DFT results

PET-OMat-S (machine-learned potential) gives a (110)-oriented Ga2CaC2 surface [P2/m] (7.7-Å-thick slab) a surface formation energy of 0.33 J/m^2. PET-OMAD-S (machine-learned potential) predicts that a (10-10)-oriented Hg2Na surface [P6/mmm] (13.5-Å-thick slab) has a surface formation energy of 0.58 J/m^2.